Relaxed structures from a DFT study of In on Si's site at the threading edge (a-type) dislocation in SiC (P63mc)

They can include metastable forms and reference structures, such as a clean host or a free molecule. Learned potentials proposed many of the starting structures, and made any amorphous part.

The defect in the perfect supercell (C240InSi239, charge -1), relaxed in r2SCAN:
480
Lattice="15.3883 -15.992 0 15.3883 15.992 0 0 0 10.0766" pbc="T T T"
Si 16.927 -13.325 0.048
Si 12.312 -10.664 -0.001
Si 7.695 -7.999 -0.001
Si 6.156 -5.335 -0.001
Si 3.08 -0.003 0.049
Si 9.235 -0.001 -0.001
Si 7.693 2.663 0
Si 26.161 2.663 -0.001
Si 6.154 5.328 -0.001
Si 9.232 5.328 -0.001
Si 24.622 5.328 -0.001
Si 10.771 7.993 -0.001
Si 13.849 7.994 -0.001
Si 16.927 7.995 -0.001
Si 20.005 7.994 -0.001
Si 12.31 10.657 -0.001
Si 15.388 10.66 0
Si 18.466 10.66 0
Si 15.386 15.989 0.049
C 13.85 -13.329 1.89
C 16.927 -13.302 1.931
C 12.311 -10.662 1.889
C 15.384 -10.652 1.884
C 18.47 -10.652 1.884
C 7.696 -8 1.888
C 10.773 -7.997 1.888
C 13.848 -7.991 1.887
C 16.927 -7.991 1.886
C 20.006 -7.991 1.887
C 6.16 -5.338 1.887
C 9.236 -5.333 1.887
C 12.311 -5.329 1.887
C 15.388 -5.328 1.886
C 18.466 -5.328 1.886
C 21.543 -5.329 1.887
C 24.619 -5.334 1.887
C 4.623 -2.677 1.884
C 7.699 -2.669 1.886
C 10.775 -2.666 1.887
C 13.851 -2.664 1.886
C 16.927 -2.664 1.886
C 20.003 -2.664 1.886
C 23.079 -2.666 1.886
C 26.155 -2.669 1.886
C 3.1 -0.016 1.932
C 6.167 -0.003 1.884
C 9.239 -0.001 1.887
C 12.314 0 1.887
C 15.39 0.001 1.887
C 18.465 0 1.887
C 21.54 0 1.887
C 24.615 -0.002 1.887
C 27.687 -0.003 1.884
C 30.753 -0.016 1.932
C 4.616 2.663 1.89
C 7.695 2.663 1.889
C 10.773 2.664 1.888
C 13.85 2.665 1.887
C 16.927 2.665 1.887
C 20.004 2.665 1.887
C 23.081 2.664 1.888
C 26.159 2.663 1.889
C 6.155 5.33 1.889
C 9.232 5.328 1.888
C 12.31 5.329 1.888
C 15.388 5.329 1.888
C 18.466 5.329 1.888
C 21.544 5.329 1.888
C 24.622 5.328 1.888
C 7.693 7.995 1.888
C 10.77 7.992 1.888
C 13.849 7.993 1.888
C 16.927 7.994 1.888
C 20.006 7.993 1.888
C 12.306 10.654 1.887
C 15.387 10.658 1.889
C 18.467 10.658 1.889
C 13.842 13.315 1.884
C 16.927 13.325 1.89
Si 15.388 -14.218 2.539
Si 13.853 -11.553 2.521
Si 16.927 -11.529 2.526
Si 9.235 -8.888 2.519
Si 12.312 -8.886 2.519
Si 15.387 -8.881 2.518
Si 18.467 -8.881 2.518
Si 21.542 -8.887 2.519
Si 7.697 -6.223 2.518
Si 10.774 -6.221 2.518
Si 13.849 -6.217 2.518
Si 16.927 -6.218 2.517
Si 20.005 -6.218 2.518
Si 23.081 -6.221 2.518
Si 6.159 -3.56 2.518
Si 9.236 -3.556 2.518
Si 12.312 -3.553 2.518
Si 15.389 -3.553 2.517
Si 18.466 -3.553 2.517
Si 21.543 -3.554 2.517
Si 24.619 -3.556 2.518
Si 1.538 -0.891 2.539
Si 4.636 -0.902 2.526
Si 7.699 -0.891 2.518
Si 10.775 -0.889 2.518
Si 13.851 -0.888 2.518
Si 16.927 -0.888 2.518
Si 20.004 -0.888 2.518
Si 23.08 -0.889 2.518
Si 26.155 -0.891 2.517
Si 29.218 -0.902 2.526
Si 3.077 1.775 2.539
Si 6.153 1.773 2.52
Si 9.232 1.775 2.519
Si 12.311 1.776 2.518
Si 15.389 1.777 2.518
Si 18.466 1.777 2.518
Si 21.544 1.776 2.518
Si 24.622 1.775 2.519
Si 27.701 1.772 2.52
Si 4.613 4.439 2.521
Si 7.691 4.439 2.52
Si 10.771 4.441 2.519
Si 13.849 4.442 2.518
Si 16.927 4.442 2.518
Si 20.005 4.442 2.518
Si 23.084 4.441 2.519
Si 26.163 4.439 2.52
Si 9.231 7.104 2.519
Si 12.31 7.106 2.519
Si 15.388 7.107 2.519
Si 18.466 7.107 2.519
Si 21.545 7.106 2.519
Si 10.769 9.769 2.518
Si 13.849 9.772 2.519
Si 16.927 9.773 2.52
Si 20.006 9.772 2.519
Si 12.307 12.432 2.517
Si 15.387 12.439 2.521
Si 18.467 12.439 2.521
C 15.387 -14.217 4.429
C 13.851 -11.549 4.416
C 16.927 -11.512 4.397
C 9.236 -8.888 4.413
C 12.312 -8.884 4.414
C 15.385 -8.872 4.411
C 18.469 -8.872 4.411
C 21.542 -8.884 4.414
C 7.7 -6.226 4.413
C 10.775 -6.221 4.413
C 13.849 -6.214 4.412
C 16.927 -6.213 4.412
C 20.005 -6.214 4.412
C 23.079 -6.221 4.413
C 6.167 -3.566 4.412
C 9.24 -3.558 4.412
C 12.314 -3.553 4.412
C 15.389 -3.551 4.412
C 18.465 -3.551 4.412
C 21.541 -3.553 4.412
C 24.614 -3.558 4.412
C 1.539 -0.893 4.429
C 4.652 -0.911 4.397
C 7.709 -0.894 4.411
C 10.779 -0.89 4.412
C 13.853 -0.888 4.412
C 16.927 -0.887 4.412
C 20.002 -0.888 4.412
C 23.075 -0.89 4.412
C 26.145 -0.894 4.411
C 29.202 -0.912 4.396
C 3.079 1.775 4.429
C 6.157 1.772 4.416
C 9.236 1.775 4.414
C 12.312 1.777 4.413
C 15.389 1.777 4.413
C 18.465 1.777 4.413
C 21.542 1.777 4.413
C 24.619 1.775 4.414
C 27.697 1.772 4.416
C 4.614 4.443 4.416
C 7.693 4.44 4.414
C 10.772 4.441 4.413
C 13.85 4.441 4.413
C 16.927 4.442 4.413
C 20.005 4.442 4.413
C 23.083 4.441 4.413
C 26.161 4.44 4.414
C 9.23 7.104 4.413
C 12.309 7.105 4.413
C 15.388 7.106 4.413
C 18.466 7.106 4.413
C 21.545 7.105 4.413
C 10.766 9.766 4.412
C 13.847 9.769 4.414
C 16.927 9.771 4.415
C 20.007 9.769 4.414
C 12.299 12.426 4.411
C 15.385 12.435 4.416
C 18.469 12.435 4.416
Si 13.853 -13.331 5.047
Si 16.927 -13.289 5.031
Si 12.314 -10.664 5.039
Si 15.387 -10.649 5.041
Si 18.466 -10.649 5.041
Si 7.698 -8 5.037
Si 10.774 -7.998 5.037
Si 13.848 -7.99 5.037
Si 16.927 -7.991 5.036
Si 20.006 -7.991 5.037
Si 6.161 -5.338 5.038
Si 9.237 -5.334 5.037
Si 12.312 -5.329 5.036
Si 15.388 -5.328 5.036
Si 18.466 -5.328 5.036
Si 21.543 -5.329 5.036
Si 24.617 -5.334 5.036
Si 4.629 -2.675 5.041
Si 7.7 -2.67 5.036
Si 10.775 -2.666 5.036
Si 13.851 -2.664 5.036
Si 16.927 -2.664 5.036
Si 20.003 -2.664 5.036
Si 23.079 -2.666 5.036
Si 26.154 -2.67 5.036
Si 3.113 -0.023 5.032
Si 6.168 -0.009 5.041
Si 9.24 -0.003 5.037
Si 12.314 0 5.037
Si 15.389 0.001 5.036
Si 18.465 0.001 5.036
Si 21.54 0 5.037
Si 24.614 -0.003 5.037
Si 27.686 -0.009 5.041
Si 30.741 -0.023 5.032
Si 4.612 2.661 5.047
Si 7.692 2.661 5.039
Si 10.771 2.664 5.037
Si 13.85 2.665 5.037
Si 16.927 2.666 5.037
Si 20.005 2.665 5.037
Si 23.083 2.664 5.037
Si 26.162 2.661 5.039
Si 6.151 5.328 5.039
Si 9.23 5.327 5.037
Si 12.309 5.329 5.037
Si 15.388 5.331 5.037
Si 18.466 5.331 5.037
Si 21.545 5.329 5.037
Si 24.624 5.327 5.037
Si 7.691 7.994 5.037
Si 10.768 7.991 5.037
Si 13.848 7.995 5.038
Si 16.927 7.996 5.038
Si 20.006 7.995 5.038
Si 12.305 10.654 5.037
Si 15.387 10.662 5.039
Si 18.467 10.662 5.039
Si 13.837 13.316 5.041
Si 16.927 13.328 5.048
C 13.849 -13.329 6.933
C 16.927 -13.103 6.855
C 12.307 -10.659 6.928
C 15.367 -10.618 6.928
C 18.487 -10.618 6.928
C 10.772 -7.997 6.926
C 13.842 -7.979 6.925
C 16.927 -7.983 6.924
C 20.012 -7.98 6.925
C 6.167 -5.349 6.926
C 9.238 -5.335 6.925
C 12.31 -5.326 6.925
C 15.388 -5.325 6.925
C 18.466 -5.325 6.925
C 21.544 -5.326 6.925
C 24.617 -5.335 6.925
C 4.645 -2.709 6.929
C 7.707 -2.674 6.925
C 10.777 -2.666 6.925
C 13.852 -2.663 6.925
C 16.927 -2.663 6.925
C 20.003 -2.663 6.925
C 23.077 -2.666 6.925
C 26.147 -2.674 6.925
C 3.274 -0.116 6.856
C 30.58 -0.116 6.855
C 6.206 -0.006 6.929
C 9.253 -0.002 6.926
C 12.319 0 6.925
C 15.39 0.001 6.925
C 18.464 0.001 6.925
C 21.536 0 6.925
C 24.601 -0.002 6.926
C 27.648 -0.006 6.929
C 4.617 2.663 6.934
C 7.699 2.665 6.928
C 10.775 2.665 6.926
C 13.851 2.665 6.926
C 16.927 2.665 6.925
C 20.003 2.665 6.926
C 23.079 2.665 6.926
C 26.155 2.665 6.928
C 6.158 5.332 6.928
C 9.234 5.328 6.926
C 12.311 5.328 6.926
C 15.389 5.329 6.926
C 18.466 5.329 6.926
C 21.543 5.329 6.926
C 24.62 5.328 6.926
C 7.694 7.995 6.926
C 10.768 7.988 6.926
C 13.848 7.991 6.926
C 16.927 7.991 6.926
C 20.006 7.991 6.926
C 23.086 7.988 6.926
C 12.299 10.642 6.926
C 15.387 10.653 6.928
C 18.467 10.653 6.928
C 13.821 13.282 6.929
C 16.927 13.323 6.934
Si 15.389 -12.399 7.549
Si 18.464 -12.399 7.549
Si 15.352 14.192 7.55
Si 12.314 -12.442 7.559
Si 10.772 -9.775 7.557
Si 13.841 -9.755 7.557
Si 16.927 -9.762 7.555
Si 20.013 -9.755 7.557
Si 9.235 -7.111 7.557
Si 12.308 -7.101 7.556
Si 15.386 -7.102 7.556
Si 18.467 -7.102 7.556
Si 21.546 -7.101 7.556
Si 4.629 -4.463 7.558
Si 7.698 -4.448 7.556
Si 10.773 -4.441 7.556
Si 13.849 -4.44 7.556
Si 16.927 -4.44 7.556
Si 20.005 -4.44 7.556
Si 23.081 -4.441 7.556
Si 26.156 -4.449 7.556
Si 3.114 -1.799 7.55
Si 6.166 -1.785 7.555
Si 9.239 -1.778 7.556
Si 12.313 -1.776 7.556
Si 15.389 -1.776 7.556
Si 18.465 -1.776 7.556
Si 21.541 -1.777 7.556
Si 24.615 -1.778 7.556
Si 27.688 -1.785 7.555
In 1.538 0.886 7.565
Si 4.652 0.865 7.55
Si 7.716 0.885 7.557
Si 10.781 0.887 7.557
Si 13.853 0.889 7.556
Si 16.927 0.889 7.556
Si 20.002 0.889 7.556
Si 23.073 0.887 7.557
Si 26.138 0.885 7.557
Si 29.202 0.864 7.55
Si 6.152 3.55 7.559
Si 9.233 3.552 7.557
Si 12.311 3.553 7.557
Si 15.389 3.553 7.556
Si 18.466 3.553 7.556
Si 21.543 3.553 7.557
Si 24.622 3.552 7.557
Si 7.694 6.217 7.557
Si 10.77 6.215 7.557
Si 13.849 6.217 7.557
Si 16.927 6.218 7.557
Si 20.005 6.217 7.557
Si 23.084 6.215 7.557
Si 9.231 8.881 7.556
Si 12.305 8.875 7.557
Si 15.388 8.882 7.558
Si 18.466 8.882 7.558
Si 21.549 8.875 7.557
Si 13.837 11.529 7.557
Si 16.927 11.551 7.559
C 12.309 -12.439 9.454
C 15.391 -12.436 9.454
C 18.463 -12.436 9.454
C 10.77 -9.774 9.452
C 13.845 -9.767 9.452
C 16.927 -9.768 9.451
C 20.009 -9.767 9.452
C 9.233 -7.11 9.451
C 12.309 -7.105 9.451
C 15.387 -7.105 9.451
C 18.467 -7.105 9.451
C 21.546 -7.105 9.451
C 4.62 -4.452 9.452
C 7.696 -4.446 9.451
C 10.772 -4.442 9.451
C 13.849 -4.441 9.451
C 16.927 -4.44 9.45
C 20.005 -4.441 9.451
C 23.082 -4.442 9.451
C 26.158 -4.446 9.451
C 3.082 -1.778 9.455
C 6.16 -1.781 9.451
C 9.236 -1.778 9.451
C 12.312 -1.777 9.451
C 15.389 -1.776 9.451
C 18.465 -1.776 9.45
C 21.542 -1.777 9.451
C 24.618 -1.778 9.451
C 27.694 -1.781 9.451
C 4.618 0.882 9.455
C 7.702 0.888 9.452
C 10.777 0.888 9.451
C 13.852 0.888 9.451
C 16.927 0.888 9.451
C 20.003 0.888 9.451
C 23.078 0.888 9.451
C 26.152 0.888 9.452
C 29.236 0.882 9.455
C 6.157 3.553 9.454
C 9.235 3.552 9.452
C 12.312 3.552 9.451
C 15.389 3.553 9.451
C 18.465 3.553 9.451
C 21.542 3.552 9.451
C 24.619 3.552 9.452
C 7.695 6.218 9.452
C 10.772 6.216 9.452
C 13.849 6.216 9.452
C 16.927 6.216 9.452
C 20.005 6.216 9.452
C 23.082 6.216 9.452
C 9.233 8.882 9.451
C 12.309 8.878 9.452
C 15.388 8.88 9.453
C 18.466 8.88 9.453
C 21.545 8.878 9.452
C 13.846 11.54 9.452
C 16.927 11.545 9.454
C 15.384 14.214 9.455
C 1.539 0.887 9.693
Si 13.855 -13.332 10.073
Si 15.387 -10.662 10.073
Si 18.467 -10.662 10.073
Si 10.772 -7.998 10.075
Si 13.848 -7.995 10.075
Si 16.927 -7.996 10.074
Si 20.006 -7.995 10.075
Si 9.233 -5.332 10.075
Si 12.31 -5.33 10.075
Si 15.388 -5.33 10.074
Si 18.466 -5.33 10.074
Si 21.544 -5.33 10.075
Si 24.621 -5.333 10.075
Si 4.616 -2.669 10.073
Si 7.695 -2.667 10.074
Si 10.772 -2.666 10.075
Si 13.85 -2.665 10.074
Si 16.927 -2.665 10.074
Si 20.004 -2.665 10.074
Si 23.082 -2.665 10.074
Si 26.159 -2.667 10.074
Si 6.156 -0.001 10.073
Si 12.312 0 10.075
Si 15.389 0 10.075
Si 18.465 0 10.075
Si 21.542 0 10.075
Si 24.619 -0.001 10.075
Si 27.698 -0.001 10.073
Si 4.611 2.66 10.073
Si 10.772 2.664 10.075
Si 13.85 2.665 10.075
Si 16.927 2.665 10.075
Si 20.004 2.665 10.075
Si 23.082 2.664 10.075
Si 12.31 5.329 10.075
Si 15.388 5.33 10.075
Si 18.466 5.33 10.075
Si 21.544 5.329 10.075
Si 7.694 7.994 10.075
Si 13.85 13.323 10.073
Si 16.927 13.331 10.073

The defect in the perfect supercell (C240InSi239, charge +1), relaxed in r2SCAN with forces of up to 0.13 eV/Å left:
480
Lattice="15.3883 -15.992 0 15.3883 15.992 0 0 0 10.0766" pbc="T T T"
Si 16.927 -13.32 0.044
Si 12.306 -10.661 -0.001
Si 3.088 -0.001 0.048
Si 30.765 -0.001 0.049
Si 13.85 7.996 -0.001
Si 16.927 7.997 -0.001
Si 20.004 7.997 -0.001
Si 12.307 10.659 -0.001
Si 15.387 10.662 0.001
Si 18.466 10.662 0
Si 16.927 13.332 0
C 13.846 -13.328 1.886
C 16.927 -13.305 1.923
C 12.307 -10.662 1.887
C 15.382 -10.655 1.88
C 18.472 -10.655 1.88
C 7.694 -7.997 1.887
C 10.771 -7.997 1.886
C 13.846 -7.993 1.885
C 16.927 -7.994 1.884
C 20.008 -7.993 1.885
C 6.158 -5.334 1.886
C 9.235 -5.332 1.886
C 12.311 -5.33 1.885
C 15.388 -5.33 1.885
C 18.466 -5.33 1.885
C 21.543 -5.33 1.885
C 24.619 -5.332 1.886
C 4.623 -2.673 1.883
C 7.7 -2.668 1.885
C 10.775 -2.666 1.885
C 13.851 -2.665 1.885
C 16.927 -2.665 1.885
C 20.003 -2.665 1.886
C 23.078 -2.666 1.886
C 26.154 -2.668 1.885
C 3.101 -0.013 1.927
C 6.169 -0.001 1.881
C 9.242 0 1.885
C 12.315 0 1.886
C 15.39 0.001 1.886
C 18.464 0.001 1.886
C 21.538 0 1.886
C 24.612 0 1.886
C 27.685 -0.001 1.882
C 30.753 -0.013 1.928
C 4.62 2.664 1.885
C 7.699 2.665 1.887
C 10.776 2.666 1.886
C 13.852 2.666 1.886
C 16.927 2.666 1.886
C 20.002 2.666 1.887
C 23.078 2.666 1.887
C 26.155 2.665 1.887
C 6.158 5.33 1.886
C 9.235 5.33 1.886
C 12.312 5.331 1.887
C 15.389 5.332 1.887
C 18.465 5.332 1.887
C 21.541 5.331 1.887
C 24.618 5.33 1.887
C 7.695 7.995 1.886
C 10.772 7.994 1.886
C 13.85 7.996 1.887
C 16.927 7.997 1.887
C 20.004 7.996 1.887
C 12.307 10.657 1.887
C 15.387 10.662 1.888
C 18.466 10.662 1.888
C 13.842 13.318 1.884
C 16.927 13.328 1.889
Si 15.382 -14.214 2.53
Si 13.846 -11.549 2.516
Si 16.927 -11.526 2.515
Si 9.231 -8.885 2.518
Si 12.308 -8.883 2.517
Si 15.385 -8.878 2.514
Si 18.468 -8.878 2.514
Si 21.545 -8.884 2.517
Si 7.696 -6.221 2.518
Si 10.773 -6.219 2.517
Si 13.849 -6.216 2.516
Si 16.927 -6.216 2.516
Si 20.005 -6.216 2.516
Si 23.081 -6.219 2.517
Si 6.162 -3.557 2.516
Si 9.238 -3.555 2.516
Si 12.313 -3.553 2.517
Si 15.389 -3.552 2.517
Si 18.465 -3.552 2.517
Si 21.54 -3.553 2.517
Si 24.616 -3.555 2.517
Si 1.539 -0.889 2.534
Si 4.642 -0.899 2.52
Si 7.706 -0.889 2.515
Si 10.779 -0.888 2.517
Si 13.853 -0.888 2.517
Si 16.927 -0.887 2.517
Si 20.001 -0.887 2.517
Si 23.075 -0.888 2.517
Si 26.148 -0.889 2.516
Si 29.213 -0.899 2.522
Si 3.084 1.778 2.529
Si 6.161 1.776 2.517
Si 9.239 1.777 2.517
Si 12.315 1.778 2.518
Si 15.39 1.778 2.518
Si 18.464 1.778 2.518
Si 21.539 1.778 2.518
Si 24.615 1.777 2.518
Si 27.693 1.776 2.517
Si 4.619 4.443 2.516
Si 7.698 4.442 2.518
Si 10.775 4.442 2.518
Si 13.851 4.443 2.518
Si 16.927 4.443 2.518
Si 20.003 4.443 2.518
Si 23.079 4.442 2.518
Si 26.156 4.442 2.518
Si 9.234 7.107 2.518
Si 12.311 7.107 2.518
Si 15.389 7.108 2.518
Si 18.465 7.108 2.518
Si 21.542 7.107 2.518
Si 10.769 9.771 2.518
Si 13.848 9.773 2.519
Si 16.927 9.774 2.519
Si 20.005 9.773 2.518
Si 12.304 12.434 2.517
Si 15.386 12.44 2.52
Si 18.468 12.44 2.519
C 15.383 -14.213 4.42
C 13.847 -11.549 4.412
C 16.927 -11.509 4.389
C 9.232 -8.886 4.412
C 12.309 -8.884 4.412
C 15.385 -8.875 4.408
C 18.469 -8.874 4.408
C 21.545 -8.885 4.411
C 7.698 -6.223 4.411
C 10.774 -6.221 4.411
C 13.849 -6.217 4.41
C 16.927 -6.217 4.41
C 20.005 -6.216 4.41
C 23.08 -6.221 4.411
C 6.166 -3.562 4.41
C 9.24 -3.557 4.41
C 12.314 -3.555 4.41
C 15.389 -3.554 4.411
C 18.465 -3.554 4.411
C 21.54 -3.554 4.411
C 24.614 -3.557 4.411
C 1.539 -0.887 4.425
C 4.654 -0.907 4.392
C 7.711 -0.893 4.408
C 10.781 -0.89 4.41
C 13.854 -0.89 4.411
C 16.927 -0.889 4.411
C 20 -0.889 4.411
C 23.073 -0.89 4.411
C 26.143 -0.892 4.409
C 29.2 -0.907 4.394
C 3.083 1.779 4.42
C 6.161 1.774 4.412
C 9.239 1.776 4.412
C 12.315 1.776 4.412
C 15.39 1.776 4.412
C 18.464 1.776 4.412
C 21.539 1.776 4.412
C 24.615 1.776 4.412
C 27.693 1.774 4.413
C 4.618 4.443 4.411
C 7.697 4.441 4.412
C 10.774 4.442 4.412
C 13.851 4.442 4.412
C 16.927 4.442 4.412
C 20.003 4.442 4.412
C 23.079 4.442 4.412
C 26.157 4.441 4.412
C 9.233 7.106 4.412
C 12.311 7.107 4.412
C 15.388 7.108 4.413
C 18.465 7.108 4.413
C 21.543 7.107 4.412
C 10.768 9.769 4.411
C 13.848 9.772 4.413
C 16.927 9.774 4.413
C 20.006 9.772 4.413
C 12.3 12.43 4.41
C 15.385 12.439 4.415
C 18.468 12.439 4.415
Si 13.845 -13.33 5.041
Si 16.927 -13.296 5.007
Si 12.306 -10.663 5.037
Si 15.383 -10.652 5.034
Si 18.471 -10.652 5.034
Si 10.769 -7.998 5.036
Si 13.844 -7.993 5.036
Si 16.927 -7.994 5.035
Si 20.01 -7.993 5.035
Si 6.158 -5.337 5.036
Si 9.234 -5.334 5.036
Si 12.309 -5.33 5.036
Si 15.387 -5.33 5.036
Si 18.466 -5.33 5.036
Si 21.544 -5.33 5.036
Si 24.619 -5.334 5.036
Si 4.627 -2.674 5.035
Si 7.701 -2.67 5.035
Si 10.776 -2.666 5.035
Si 13.851 -2.666 5.036
Si 16.927 -2.665 5.036
Si 20.003 -2.665 5.036
Si 23.078 -2.666 5.036
Si 26.152 -2.669 5.035
Si 3.113 -0.02 5.016
Si 6.174 -0.007 5.037
Si 9.245 -0.002 5.036
Si 12.317 0 5.036
Si 15.39 0 5.036
Si 18.464 0 5.036
Si 21.537 0 5.036
Si 24.609 -0.002 5.036
Si 27.68 -0.007 5.038
Si 30.741 -0.021 5.018
Si 4.621 2.662 5.04
Si 7.7 2.663 5.037
Si 10.777 2.665 5.036
Si 13.852 2.665 5.036
Si 16.927 2.665 5.037
Si 20.002 2.665 5.037
Si 23.077 2.665 5.037
Si 26.154 2.663 5.037
Si 6.16 5.329 5.036
Si 9.236 5.329 5.036
Si 12.313 5.33 5.036
Si 15.389 5.331 5.036
Si 18.465 5.331 5.036
Si 21.541 5.33 5.037
Si 24.617 5.329 5.037
Si 7.696 7.994 5.036
Si 10.772 7.993 5.036
Si 13.85 7.995 5.036
Si 16.927 7.996 5.036
Si 20.003 7.995 5.036
Si 23.081 7.993 5.036
Si 12.307 10.655 5.036
Si 15.387 10.661 5.037
Si 18.466 10.661 5.037
Si 13.838 13.318 5.037
Si 16.927 13.328 5.042
C 16.928 -13.09 6.834
C 3.283 -0.102 6.845
C 30.572 -0.103 6.846
C 13.84 -13.327 6.928
C 12.304 -10.659 6.925
C 15.372 -10.624 6.922
C 18.483 -10.623 6.921
C 7.695 -7.999 6.924
C 10.77 -7.996 6.925
C 13.844 -7.985 6.923
C 16.927 -7.987 6.923
C 20.01 -7.984 6.923
C 6.164 -5.34 6.924
C 9.237 -5.333 6.924
C 12.311 -5.328 6.923
C 15.388 -5.328 6.923
C 18.466 -5.328 6.924
C 21.543 -5.328 6.924
C 24.617 -5.333 6.924
C 4.644 -2.694 6.924
C 7.708 -2.671 6.923
C 10.779 -2.667 6.923
C 13.852 -2.665 6.924
C 16.927 -2.665 6.924
C 20.001 -2.665 6.924
C 23.075 -2.666 6.924
C 26.145 -2.671 6.923
C 6.213 -0.004 6.924
C 9.257 -0.001 6.923
C 12.321 0 6.924
C 15.391 0 6.924
C 18.463 0 6.924
C 21.533 0 6.924
C 24.596 -0.001 6.924
C 27.641 -0.004 6.925
C 4.626 2.665 6.927
C 7.705 2.666 6.925
C 10.779 2.666 6.925
C 13.853 2.666 6.925
C 16.927 2.666 6.925
C 20.001 2.666 6.925
C 23.075 2.666 6.925
C 26.149 2.666 6.925
C 6.162 5.333 6.924
C 9.238 5.331 6.924
C 12.313 5.331 6.925
C 15.389 5.331 6.925
C 18.465 5.331 6.925
C 21.54 5.331 6.925
C 24.616 5.331 6.925
C 7.695 7.996 6.924
C 10.771 7.993 6.924
C 13.849 7.995 6.925
C 16.927 7.996 6.925
C 20.004 7.995 6.925
C 12.301 10.651 6.924
C 15.387 10.659 6.926
C 18.467 10.66 6.926
C 13.821 13.297 6.925
C 16.927 13.331 6.93
Si 12.301 -12.44 7.559
Si 15.371 -12.409 7.556
Si 18.483 -12.408 7.556
Si 10.765 -9.774 7.557
Si 13.832 -9.76 7.559
Si 16.927 -9.764 7.557
Si 20.022 -9.759 7.558
Si 9.231 -7.11 7.557
Si 12.304 -7.103 7.557
Si 15.386 -7.104 7.556
Si 18.469 -7.104 7.556
Si 21.55 -7.103 7.557
Si 4.624 -4.461 7.559
Si 7.698 -4.447 7.556
Si 10.773 -4.442 7.556
Si 13.849 -4.441 7.556
Si 16.927 -4.441 7.556
Si 20.005 -4.441 7.556
Si 23.081 -4.442 7.556
Si 26.155 -4.447 7.556
Si 3.107 -1.801 7.557
Si 6.172 -1.783 7.556
Si 9.243 -1.778 7.556
Si 12.315 -1.776 7.556
Si 15.39 -1.776 7.556
Si 18.464 -1.776 7.556
Si 21.538 -1.776 7.556
Si 24.611 -1.778 7.556
Si 27.681 -1.783 7.556
In 1.538 0.877 7.564
Si 4.668 0.868 7.552
Si 7.725 0.888 7.556
Si 10.786 0.889 7.556
Si 13.855 0.889 7.556
Si 16.927 0.89 7.556
Si 19.999 0.889 7.556
Si 23.068 0.889 7.557
Si 26.128 0.888 7.557
Si 29.186 0.868 7.553
Si 6.165 3.552 7.558
Si 9.241 3.554 7.556
Si 12.315 3.554 7.556
Si 15.39 3.555 7.556
Si 18.464 3.555 7.556
Si 21.538 3.554 7.557
Si 24.613 3.554 7.557
Si 7.701 6.218 7.556
Si 10.775 6.217 7.557
Si 13.851 6.218 7.556
Si 16.927 6.219 7.557
Si 20.002 6.218 7.557
Si 23.078 6.217 7.557
Si 9.234 8.882 7.557
Si 12.309 8.877 7.557
Si 15.389 8.882 7.557
Si 18.465 8.882 7.557
Si 21.544 8.877 7.557
Si 13.84 11.531 7.559
Si 16.926 11.549 7.559
Si 15.357 14.191 7.557
C 13.843 -9.77 9.45
C 16.927 -9.771 9.449
C 20.011 -9.77 9.449
C 12.308 -7.106 9.45
C 15.387 -7.107 9.45
C 18.467 -7.107 9.449
C 21.546 -7.106 9.45
C 4.619 -4.447 9.45
C 7.697 -4.444 9.45
C 10.773 -4.442 9.45
C 13.85 -4.442 9.45
C 16.927 -4.442 9.45
C 20.004 -4.442 9.45
C 23.081 -4.442 9.45
C 6.162 -1.779 9.449
C 9.238 -1.777 9.449
C 12.314 -1.776 9.45
C 15.389 -1.776 9.45
C 18.465 -1.776 9.45
C 21.54 -1.776 9.45
C 24.616 -1.777 9.45
C 27.692 -1.779 9.45
C 7.706 0.89 9.449
C 10.779 0.89 9.45
C 13.853 0.89 9.45
C 26.148 0.89 9.45
C 12.305 -12.438 9.452
C 15.388 -12.439 9.451
C 18.465 -12.439 9.451
C 10.768 -9.773 9.451
C 9.232 -7.108 9.45
C 26.157 -4.444 9.45
C 3.082 -1.776 9.454
C 4.622 0.883 9.451
C 16.927 0.89 9.45
C 20.001 0.89 9.45
C 23.075 0.89 9.45
C 29.232 0.883 9.452
C 6.161 3.554 9.451
C 9.238 3.555 9.45
C 12.314 3.555 9.45
C 15.389 3.556 9.45
C 18.464 3.556 9.45
C 21.54 3.555 9.451
C 24.616 3.555 9.451
C 7.698 6.219 9.45
C 10.774 6.219 9.45
C 13.851 6.22 9.451
C 16.927 6.221 9.451
C 20.003 6.22 9.451
C 23.08 6.219 9.451
C 9.234 8.884 9.45
C 12.31 8.882 9.451
C 15.388 8.885 9.451
C 18.465 8.885 9.451
C 21.544 8.883 9.45
C 13.846 11.544 9.451
C 16.927 11.551 9.452
C 15.383 14.216 9.454
C 1.538 0.882 9.678
Si 13.845 -13.329 10.072
Si 15.385 -10.658 10.071
Si 18.47 -10.659 10.071
Si 7.694 -7.997 10.075
Si 10.77 -7.995 10.075
Si 13.847 -7.993 10.074
Si 16.927 -7.993 10.073
Si 20.007 -7.993 10.074
Si 6.158 -5.332 10.075
Si 9.235 -5.331 10.074
Si 12.311 -5.329 10.074
Si 15.388 -5.329 10.073
Si 18.466 -5.329 10.073
Si 21.543 -5.329 10.074
Si 24.619 -5.331 10.075
Si 4.622 -2.667 10.074
Si 7.7 -2.666 10.074
Si 10.776 -2.664 10.074
Si 13.851 -2.664 10.074
Si 16.927 -2.664 10.074
Si 20.002 -2.664 10.074
Si 23.078 -2.664 10.074
Si 26.154 -2.666 10.074
Si 6.165 0.001 10.072
Si 9.242 0.001 10.074
Si 12.316 0.002 10.074
Si 15.39 0.002 10.074
Si 18.464 0.002 10.074
Si 21.538 0.002 10.075
Si 24.612 0.001 10.075
Si 27.688 0.001 10.073
Si 4.62 2.663 10.072
Si 7.701 2.666 10.075
Si 10.777 2.666 10.075
Si 13.852 2.667 10.075
Si 16.927 2.667 10.075
Si 20.002 2.667 10.075
Si 23.077 2.667 10.075
Si 26.153 2.666 10.075
Si 6.16 5.331 10.075
Si 9.237 5.331 10.075
Si 12.313 5.332 10.075
Si 15.389 5.332 10.075
Si 18.465 5.332 10.075
Si 21.541 5.332 10.075
Si 24.617 5.331 10.075
Si 7.696 7.996 10.075
Si 10.772 7.995 10.075
Si 13.844 13.325 10.075
